Calculated properties

Within DFT-r2SCAN, near-interface O vacancy in Si4O5N2/Si(001) (4.7 Å into the amorphous Si4O5N2 from interface 1, total charge 0, reaction: among the atoms of Si-Si + H2O, a step that breaks O-H and forms Si-H) (remark: one path at one site in one model; a more direct path may be much lower; may include a change elsewhere in the stack; not checked against measurements) is found to have a forward activation energy of 0.18 eV and a reverse activation energy of 3.53 eV.
near-interface trivalent silicon (two Si back bonds, one O back bond), Al2O3 on Si(001) (0.6 Å into the Si from interface 1, the upper (001) face of Si against Al2O3, total charge 0, reaction: Si-H + HF → Si-F + H2) was studied in r2SCAN+rVV10 (remark: one path at one site in one model; not checked against measurements), where its forward activation energy equals 1.64 eV, its reverse activation energy equals 1.44 eV and its reaction energy ΔEr (EFS − EIS) equals 0.21 eV.
an O dangling bond (backed by one Si) near the interface of SiO2 on the polar faces of 4H-SiC (3.3 Å into the amorphous SiO2 from interface 1, the Si face, (0001), of 4H-SiC against SiO2, total charge 0, reaction: O-H → bare O + H on a nearby anion) was studied in DFT-r2SCAN (remark: one path at one site in one model; not checked against measurements), where its forward activation energy equals 2.61 eV.
threefold-coordinated Si atom bonded to two Si and one O, close to the interface of HfO2/SiO2 on Si(001) (0.6 Å into the Si from interface 1, the upper (001) face of Si against SiO2, total charge 0, reaction: Si• + HCl → Si-Cl + H) was studied in HISS (remark: one path at one site in one model; the released atom ends up bonded, not free; not checked against measurements), where its forward activation energy equals 0.61 eV.
host O atom near the interface of a-Al2O3 on a-InGa3Zn2O8 (1.9 Å into the amorphous Al2O3 from interface 2, total charge +1, reaction: O-H → H on another O, sought towards the channel's middle) was studied in HISS (remark: one path at one site in one model; not checked against measurements), where its forward activation energy equals 0.64 eV, its reverse activation energy equals 0.26 eV and its reaction energy ΔEr (EFS − EIS) equals 0.38 eV.
a regular Si-N bond near the interface of Si2N2O on Si(001) (2.2 Å into the amorphous Si2N2O from interface 1, total charge 0, reaction: Si-N + H2 → Si-H + H-N) was studied in DFT-r2SCAN (remark: one path at one site in one model; not checked against measurements), where its forward activation energy equals 0.85 eV, its reverse activation energy equals 1.68 eV and its reaction energy ΔEr (EFS − EIS) equals -0.83 eV.
an oxygen vacancy close to the Si(001)–SiO2 interface in structural model 2 (1.4 Å into the Si from interface 1, total charge 0, reaction: Si-Si + H2 → Si-H + H-Si) was studied in r2SCAN+rVV10 (remark: one path at one site in one model; may include a change elsewhere in the stack; the reactants have a lower arrangement; not checked against measurements), where its forward activation energy equals 2.08 eV and its reaction energy ΔEr (EFS − EIS) equals 0.30 eV.
Within r2SCAN+rVV10, a Si dangling bond (backed by two O and one Si) near the interface of SiO2 on Si0.75Ge0.25(110) strained to Si (1.4 Å into the amorphous SiO2 from interface 1, total charge 0, reaction: Si• + H2O → Si-OH + H) (remark: one path at one site in one model; the released atom ends up bonded, not free; an end point may not be fully relaxed; more than one step, with one saddle converged; the path dips below its start; not checked against measurements) is found to have a forward activation energy of 0.40 eV.
Within HISS, host O atom near the interface of a-HfO2 on a-In3GaZn2O8 (6.4 Å into the amorphous In3GaZn2O8 from interface 1, total charge +1, reaction: O-H → H on another O, sought towards the channel's middle) (remark: one path at one site in one model; an end point may not be fully relaxed; may include a change elsewhere in the stack; not checked against measurements) is found to have a forward activation energy of 0.45 eV, a reverse activation energy of 0.03 eV and a reaction energy ΔEr (EFS − EIS) of 0.43 eV.
intact Zn–O bond near the amorphous SiO2/amorphous InGaZnO4 interface (0.6 Å into the amorphous SiO2 from interface 1, total charge 0, reaction: Zn-O + H2O → Zn-OH + H-O) was studied in DFT-r2SCAN (remark: one path at one site in one model; the bonds that change differ from those named; not checked against measurements), where its forward activation energy equals 1.99 eV, its reverse activation energy equals 0.27 eV and its reaction energy ΔEr (EFS − EIS) equals 1.72 eV.
near-interfacial V_O in an amorphous HfO2/SiO2 bilayer, both layers amorphous (5.5 Å into the amorphous HfO2 from interface 1, total charge +1, reaction: H in the O vacancy → the vacancy + H on a nearby anion) was studied in DFT-r2SCAN (remark: one path at one site in one model; not checked against measurements), where its forward activation energy equals 2.85 eV.
a Si dangling bond (backed by one Ge, one O and one Si) near the interface of HfO2/SiO2 on Si0.75Ge0.25(001) strained to Si (0.6 Å into the Si0.75Ge0.25 from interface 1, the upper (001) face of Si0.75Ge0.25 against SiO2, total charge 0, reaction: Si-H → bare Si + H on a nearby anion) was studied in DFT-HSE06 (remark: one path at one site in one model; this method missed its lab check), where its forward activation energy equals 3.31 eV.